Calculated properties

crystal, symmetry, case, measured, theory, remark, result
Mg4GaSn, P4/mmm, "(101) surface, 15.2 Å film", -, DFT-HSE06, doubtful: it includes the strain energy of another functional's geometry, surface energy 0.58 J/m2
CaGa₂Al₂ intermetallic, #129, -, -, rVV10, doubtful: it includes the strain energy of another functional's geometry, formation energy -0.29 eV/atom
ScGaSi₂O₇, #5, -, -, DFT-r2SCAN, doubtful: the cell and its end members may not have kept one structure, energy of mixing from Sc2Si2O7 and Ga2Si2O7 in the C2/m structure 5.262 meV/atom
mercury lead bromide HgPb₂Br₄, #12, "(110) slab, 12.7 Å slab", -, r2SCAN+rVV10, -, surface energy 0.26 J/m2
Ba3SrTa2O9, P63/m, "neutral Ba vacancy (6-fold site), 30-atom cell", -, DFT (LDA), -, calculated widest gap near the Fermi level 3.832 eV; calculated gap between filled and empty levels 0.000 eV
SrCu intermetallic, -, "(112̄0) thin film, thickness t ≈ 8 Å", -, DFT-PBEsol, -, work function 2.89 eV
LaH2I, R-3m, "sheet, 2 layers", -, HSE06+D3, -, electron affinity 3.43 eV
yttrium gold telluride Y₅AuTe₄, -, "(001) thin film, ~9 Å thick, indexed on the ordered crystal's axes, outermost Y replaced by Sc", -, DFT-HSE06, -, work function 3.20 eV
ZrTaNb4N6, P3m1, "Sb substituting for Nb (site 4 of 4), 1 in 16", -, r2SCAN+SOC, doubtful: it includes the strain energy of another functional's geometry, substitution energy 6.79 eV
iridium zinc germanide IrZn₂Ge, #194, "(0001) slab, 12.3 Å slab", -, v2-sregTM, -, density of states within about 0.2 eV of the Fermi level 0.205 states/eV per atom
Pb2OClI, C2/m, "S substituting for O, 1 in 6", -, vdW-DF3-opt2, -, calculated widest gap near the Fermi level 1.645 eV; calculated gap between filled and empty levels 1.645 eV
Hg2Zn3Se5, Cm, "neutral Se interstitial, 30-atom cell, from the pure elements", -, DFT (LDA), doubtful: it includes the strain energy of another functional's geometry, formation energy 1.24 eV
α-Sn, #227, "substitutional Fe dopant (FeSn), 3.12% Fe doping", -, DFT-r2SCAN, doubtful, spin polarisation near the Fermi level 23.82 %; net spin moment of the cell 4.734 μB
In₄Ga₂Te₃Se₃, #156, "neutral Ga-on-Se antisite (GaSe) (site 2 of 3), vs. pure elements, 36 atoms/cell", -, rVV10, -, formation energy 2.46 eV
ordered Cd₀.₂₅Hg₀.₂₅Zn₀.₅Se, #25, "In dopant on a Hg site (InHg), 1-in-4 replacement", -, DFT-HSE06, -, calculated widest gap near the Fermi level 1.220 eV; calculated gap between filled and empty levels 0.000 eV
TiCo₈ intermetallic, #139, "(100) slab, 11.2 Å slab", -, DFT-PBEsol, -, work function 4.56 eV
SrAu2SiSe4, I222, "(100) surface, 9.8 Å film", -, DFT-r2SCAN, -, surface energy 0.48 J/m2
FrNa₂SbS₄, #121, "neutral Na monovacancy (VNa), cell size N_atoms = 32", -, DFT-r2SCAN, -, net spin moment of the cell 1 μB; largest spin moment on one atom 0.089 μB
PdNi₃ intermetallic, #166, "(112̄0) slab, 6.4 Å slab", -, DFT-r2SCAN, -, work function 4.46 eV
RbYIn2I6, R3, "neutral Y interstitial, 30-atom cell", -, MVS, -, net spin moment of the cell 1 μB; largest spin moment on one atom 0.290 μB
SnGe2Si5, Pmm2, -, -, DD-r2SCANH, -, calculated widest gap near the Fermi level 0.820 eV; calculated gap between filled and empty levels 0.820 eV
lithium calcium gallium fluoride LiCaGaF₆, #149, -, -, sX-LDA, -, calculated smallest direct gap 9.274 eV
L21 Co₂FeAl, -, "Sb dopant on a Fe site (SbFe), 1-in-8 replacement", -, DFT-PBEsol, -, substitution energy 0.97 eV
francium palladium bromide Fr₂PdBr₆, #225, "neutral Fr monovacancy (VFr), cell size N_atoms = 36", -, DFT-r2SCAN, doubtful, net spin moment of the cell 1 μB
CuCo₂Sn₂ intermetallic, #51, "Al dopant on a Sn site (AlSn) (6-fold site), 25% Al doping", -, DFT-HSE06, -, density of states within about 0.4 eV of the Fermi level 0.234 states/eV per atom; spin polarisation near the Fermi level 4.26 %; net spin moment of the cell 4.594 μB; largest spin moment on one atom 1.583 μB
calcium manganese fluoride CaMnF₆, #225, "(001) slab, 8.1 Å slab", -, DFT-PBEsol, -, surface energy 0.26 J/m2
(010)-oriented ordered Rb₀.₄Na₀.₆Br surface, #12, 6.7 Å slab, -, DFT (LDA), -, ionization energy 5.25 eV
calcium fluoride CaF₂, #225, "(311) slab, 21.2 Å slab", CaF2 (Fm-3m): surface energy 0.45 J/m² (298 K), DFT-HSE06, -, surface energy 0.97 J/m2
Rh₈Co intermetallic, #139, -, -, SevenNet-0 (machine-learned potential), not the ground state, volume 13.9 Å³/atom
(100)-oriented ordered Mg₀.₇₅Zn₀.₂₅O surface, #129, 6.0 Å slab, -, HISS, -, ionization energy 5.96 eV
calcium rhodium antimonide CaRhSb₂, #160, "(112̄0) slab, 4.3 Å slab", -, mBEEF, -, density of states within about 0.2 eV of the Fermi level 0.822 states/eV per atom
HfS₂Br₂, #12, "two-dimensional (2D) nanosheet, number of layers: 2", -, DFT (LDA), -, ionization energy 6.20 eV